Simulation summary

| crystal | symmetry | system | theory | remark | result |
|---|---|---|---|---|---|
| reaction of adsorbed IrCl(CO)3 with adsorbed SiH3 to give adsorbed Ir(CO)3 and SiH3Cl on silicon-terminated IrSi(011) (lattice constants b < a < c) | - | - | harmonic transition-state theory on r2SCAN+rVV10//rev-vdW-DF2 | the same calculation in rev-vdW-DF2 missed its lab check on barriers; only an estimate, as no saddle converged; further bonds break past the saddle | lg(k_f/s⁻¹) at 200 °C, site-normalised, unit coverages 1.4; lg(k_f/s⁻¹) at 300 °C, site-normalised, unit coverages 3.3; lg(k_f/s⁻¹) at 400 °C, site-normalised, unit coverages 4.7; log10 k_b (s⁻¹ per site, unit coverages) at 300 °C 11.0 |
| the reaction OSiO* → SiO* + O* on Al-terminated RuAl(100) | - | - | RPBE//rev-vdW-DF2 | - | forward barrier E_a,fwd, referenced to the adsorbed reactant 1.42 eV |
| cleavage of the Ge–O bond by aqueous F⁻ in the GeH2(SiH3)-OH cluster model of SiGe | - | 1 M etchant, 3 more waters treated explicitly, associative channel | ωB97M-V/SMD//B3LYP-D4 | this method missed its lab check; no saddle was found, so a constrained structure stands in for it | Gibbs energy of activation Δ‡G for TS1 measured from the isolated reactants (formation of the Ge-F bond, 25 °C) 44.6 kJ mol⁻¹; relative Gibbs energy of TS3 (Ge-O scission, 25 °C, separated reactants = 0) 84.1 kJ mol⁻¹ |
| gaseous Ti(OMe) | - | name: methoxotitanium | CCSD(T)//ωB97X-D3(BJ) | not checked against measurements | vertical electron detachment energy of the anion 0.94 eV |
| P21/c Hf0.5Zr0.5O2 with 6.25% of the cations replaced by Gd, charge-balanced by O vacancies at 1.56% site concentration | - | +2% biaxial strain relative to the polar phase's (001) plane, lowest-energy orientation for this phase, one Hf15Zr15Gd2O63 SQS cell | r2SCAN+rVV10 | - | effective coordination number (ECN) of Gd 6.8; average length of bonds to Gd 2.295 Å; effective coordination number (ECN) of Hf 6.5; average length of bonds to Hf 2.122 Å; effective coordination number (ECN) of Zr 6.6; average length of bonds to Zr 2.137 Å |
| YSi | Cmcm | jump of one host Si atom into a neighboring Si vacancy, 3.84 Å jump with fractional vector 0, 0, -1 | RPBE + a wind-force scattering model | the same calculation in r2SCAN missed its lab check; not relaxed in its magnetic state; its sign is often wrong in transition metals | wind effective charge–resistivity product K for current along the hop direction (negative if the atom is pushed with the electrons) -132 uOhm cm |
| bond scission in SiFN(CH3)2* yielding SiN(CH3)2* + F* on hexagonal MoSi2(10-11) terminated by Si atoms | - | - | rev-vdW-DF2 | - | TS Si···F distance (bond cleavage) 1.80 Å; magnitude of the imaginary frequency at the transition state in the rigid-slab approximation 101 1/cm; net adsorbate charge at the transition state from Bader analysis -0.29 e; zero-point vibrational energy correction to the forward reaction barrier -0.05 eV |
| F⁻ + HfFCl dissociation channel of isolated HfF2Cl⁻ | - | - | ωB97M-V//ωB97X-D3(BJ) | not checked against measurements | ΔE_diss(0 K) 4.63 eV |
| hydroxylated monoclinic ZrO2(-111) with 4.5 bridging OH nm⁻² | - | reaction [C6H6N]* + Hf(NMe2)4 → NMe2* + [C6H6N]Hf(NMe2)3* (Hf(NMe2)4 = tetrakis(dimethylamido)hafnium) at a full inhibitor layer of aniline (bound by aniline + OH* → C6H6N* + H2O; 2.3 per nm²), lateral cell area 1.33 nm², under 10 Pa of gas | transition-state theory on optB88-vdW//r2SCAN+rVV10 | not checked against measurements; from a constrained structure, not a true saddle; the top may be a constrained point on the way into the layer; with estimated vibrations | log10 of the rate constant from the adsorbed state in s⁻¹ at 250 °C 2.2 |
| P substituting for Al at the coincidence interface of Al3Sc(111) with O-terminated α-quartz SiO2(0001) | - | one solute atom per 0.87 nm², matched at 3:4 surface cells, rotated by 30°, SiO2 strained by 1.7% and 1.7% | PBEsol | not checked against measurements; an idealized interface, with no sites tried inside the SiO2; the partner has distorted; a lower structure may exist | segregation energy at the most stable site, relative to a substitutional site in bulk Al3Sc (negative = favorable segregation) -1.52 eV |
| zinc-blende gallium phosphide | - | As-on-Ga substitution (AsGa), charge q = 0, n_def = 1×10²⁰ cm⁻³ | PBEsol (partly with r2SCAN force constants) + T-matrix and Boltzmann transport | the same calculation in r2SCAN missed its lab check; from a small supercell, whose images affect the defect strongly; the force constants are rough | LTC at 300 K with the defect modelled solely by its mass difference ΔM 95.8 W/(m K); κ_lat at 300 K with the defect modeled as a pure force-constant perturbation 27.1 W/(m K) |
| TiN(001)/m-HfO2(010)/TiN(001) stack with 3.7 extra O atoms per nm² | - | O atom (bonded to 2 Hf at 1.98 to 2.00 Å and 1 La at 2.21 Å; bonded to the added La; 2.4 Å into the monoclinic HfO2(010) from the electrode's outer plane) at La on Ti's site (0.5 Å outside the electrode's outer plane) in a stack | r2SCAN ΔSCF | atoms' shifts narrowly missed their lab check; one small model of the interface; the oxide's binding energies are probably too high | O 1s binding energy relative to the Fermi level, calibrated to one measured line 530.43 eV |
| transition state of the gas-phase oxidative addition Rh(acac) + CH4 → RhH(acac)(CH3) | - | singlet path; acac: acetylacetonate | ωB97X-D3(BJ) | - | absolute value of the imaginary frequency 620 1/cm; net Hirshfeld charge on the first reactant moiety 0.11 e |
| surface reaction NH3_ads + Cl_ads → NH2_ads + HCl_ads on Si-terminated C54-TiSi2(111) | - | - | optB88-vdW//rev-vdW-DF2 | the same calculation in rev-vdW-DF2 missed its lab check | E_act vs. separately adsorbed reactants 0.97 eV |
| magnesium and zirconium co-doped zinc blende GaN, 8.33 at.% Mg and 8.33 at.% Zr on the cation sublattice | - | zero stress, one Ga40Mg4Zr4N48 special quasirandom structure (SQS) | r2SCAN+rVV10 | not checked against measurements | ΔE vs. wurtzite (B4) 20.0 meV per formula unit |
| monoclinic (P21/c) ZrO2 with Ce on 3.12% of the cation sites | - | stress-free, one quasi-random Zr31CeO64 cell | r²SCAN | not checked against measurements | mean high-frequency relative permittivity 4.91 |
| monoclinic (P21/c) ZrO2 with Ce on 6.25% of the cation sites | - | clamped to the polar phase's (111) plane at +2% biaxial strain, in its own lowest orientation, one quasi-random Zr30Ce2O64 cell | r2SCAN+rVV10 | - | calculated density 6.092 g/cc; effective frequency of the polar phonons 329 1/cm |
| CoCp2 adsorbed on TiN(111), with a full layer of O in the places of the next N, and H on one O in three | - | adsorbed without dissociation, 1.08/nm² | rev-vdW-DF2 | not checked against measurements; an idealized termination | E_ad (negative values indicate attraction to the surface) -0.88 eV |
| OH/H-terminated Ge(100)-(2×1) (one of each per dimer, all OH on the same side of the dimer row) | - | reacted SiMe3Cl (split into C3H9Si (on O) and Cl (with no bond to the surface)), areal coverage of 0.78 per square nanometer | r2SCAN on r2SCAN+rVV10 geometries | other products may be lower | vacuum level (VL) shift due to the adsorbate, referenced to the adsorbate-free surface -0.18 eV |
| Si(001)-(2×1) with spectator H adatoms and a single P atom buried directly below the reaction site | - | reaction SiH2Cl2(g) → SiH2Cl* + Cl* (dissociative adsorption) at the two atoms of one dimer (bare Si and bare Si), 2.36 nm² surface cell | r2SCAN+rVV10 | not checked against measurements | ΔE_ads before reaction (negative if bound) -0.32 eV; reaction energy relative to the separated reactants -1.49 eV |
| pristine copper (111) substrate | - | P atom (bonded to 4 Cu of the surface) of reacted PCl3 (split into P (on Cu) and 3 × Cl (on Cu)), areal coverage of 1.14 per square nanometer | RPBE ΔSCF on r2SCAN+rVV10 geometries | not checked against measurements; other products may be lower | ΔE_B(P 2p3/2) relative to P bound to 3 Cl in PCl3(g), with the adsorbate-free work function φ added to the Fermi-referenced E_B -7.13 eV |
| gas-phase ion-pair formation e⁻ + InMe2(NH2) → InMe2⁺ + NH2⁻ + e⁻ | - | - | ωB97M-V//ωB97X-D3(BJ) | not checked against measurements | 0 K thermochemical threshold energy 8.44 eV |
| pair of neutral As and Cd atoms in vacuum | - | energy: CM frame, scattering: classical, potential: repulsive part, state: lowest found | scalar-relativistic r2SCAN | not checked against measurements | transport cross section at 100 eV 4.53 Å²; transport cross section at 300 eV 2.93 Å²; transport cross section at 1000 eV 1.63 Å²; transport cross section at 3000 eV 0.852 Å² |
| amorphous hydrogenated silicon carbide (a-SiC:H) containing 42 at.% hydrogen (Si40C44H60 model) | - | one Xe atom, in one cell's bottleneck window, ringed by 10 silicon and 10 carbon atoms, centered 1.31 Å from the nearest atom of the unperturbed matrix, closest approach 2.27 Å between xenon and hydrogen | PBE0-D3(BJ) on r2SCAN+rVV10 geometries | not checked against measurements; the glass is a bond-switching model | energy barrier for permeation from the gas phase to the highest saddle point on the most favourable path through the glass 3.33 eV; E_TS − E_min for diffusion (TS: highest point of the easiest path through the glass, min: lowest-energy site) 3.80 eV |